Computed values

| Compound | Space group | Case | Theory | Remark | Result |
|---|---|---|---|---|---|
| CoO₂Sn | R-3m | Sb on the Sn site (SbSn), 1-in-7 replacement | r²SCAN | doubtful: it includes the strain energy of another functional's geometry | substitutional energy 0.6 eV |
| BiSSbTe₂ | R3m | nanosheet, number of layers: 2 | PBE+D3(BJ) | doubtful | E_vac − E_CBM 5.4 eV |
| ScGaO3 | R3c | - | PBEsol | - | isotropic shear modulus μ (Hill approximation) 77.87 GPa; aggregate Young's modulus Y (VRH) 205.2 GPa; elastic stiffness constant C11 329.6 GPa; elastic stiffness constant C12 172.0 GPa; elastic stiffness constant C13 116.5 GPa; elastic stiffness constant C33 253.2 GPa |
| AlRu₂Ti(110) surface | P4/mmm | film thickness 4.3 Å | PET-OMAD-S (machine-learned potential) | - | surface energy σ 2.5 J m-2 |
| Ag₃W | Fm-3m | - | PBE | - | calculated Eg 0.0 eV |
| N₈Si₃Ti₃ | P-6 | Ga on the Ti site (GaTi), 1-in-6 replacement | PBEsol | - | length of lattice vector a 8.058 Å; unit-cell parameter c 3.014 Å; average distance from the dopant site to its 4 nearest neighbors 1.904 Å; per-atom volume change ΔV/V0 -0.127 % |
| HfN₃NbZr | Imm2 | - | PBE | - | electronic DOS in a window of about ±0.2 eV centered on the Fermi energy 0.324 states/eV per atom |
| SSeZr | P3m1 | nanosheet, 1L nanosheet | LDA | - | cleavage energy Ecl 0.2 J m-2 |
| SSe₂Zn₃(11-20) surface | P3m1 | film thickness 8.0 Å | HSE06@PBE | - | calculated Eg 3.0 eV |
| Cd₂SeTe₃Zn₂ | R3m | - | Stillinger-Weber (force field) | - | incompressibility 51 GPa |
| CuSnO2 | P4mm | sheet, 2 layers | PBE+D3(BJ) | - | cleavage energy Ecl 0.4 J m-2 |
| As₂Sb₂SeTe₅ | - | nanosheet | HSE06@PBE | - | calculated Eg 0.7 eV |
| Na2Mg2SbAs | Pmma | Te substituting for Sb, 1 in 4 | RPBE | doubtful: it includes the strain energy of another functional's geometry | substitutional energy 0.1 eV |
| ordered WSe₁.₇₅Te₀.₂₅ | P3m1 | I on the Se site (ISe) (site 2 of 7), 1-in-28 replacement | PBE+D3(BJ) | - | substitutional energy 1.8 eV |
| Ga₃S₄Sb | I4/mmm | Mn on the Sb site (MnSb), 1-in-4 replacement | PET-OMat-S (machine-learned potential) | - | substitutional energy -1.1 eV |
| PbS₂Zn | Cm | - | PET-OMAD-S (machine-learned potential) | - | formation energy per atom -0.5 eV per atom |
| Al₄MgO₈Zn | F-43m | - | r2SCAN+D3(BJ) | doubtful | hole eff. mass (directional harmonic avg.) 1.105 m_e |
| ordered Si₀.₇₅Ge₀.₂₅ | P-4m2 | - | revTPSS | - | average volume per atom 21 A^3/atom |
| GaAlP2 | P3m1 | In substituting for Ga, 1 in 9 | PBE | - | length of lattice vector a 3.903 Å; unit-cell parameter c 6.410 Å; average distance from the dopant site to its 4 nearest neighbors 2.533 Å; per-atom volume change ΔV/V0 1.319 % |
| diamond (C) | - | (110) slab, d_slab = 7.5 Å, hydrogen termination | HSE06@PBE | - | valence band maximum below the vacuum level 3.8 eV |
| O3-type CoNaO₂(11-20) surface | - | film thickness 5.8 Å | r²SCAN | - | valence band maximum below the vacuum level 3.6 eV |
| ordered Hf₀.₅Zr₀.₅O₂(110) surface | I4₁/a | film thickness 7.1 Å | r²SCAN | - | surface energy σ 1.2 J m-2 |
| N₃PTi | Amm2 | - | PBEsol | - | calculated Eg 0.5 eV |
| Al₄Sr | I4/mmm | Ba on the Sr site (BaSr), 1-in-5 replacement | PBEsol | - | electronic DOS in a window of about ±0.4 eV centered on the Fermi energy 0.300 states/eV per atom |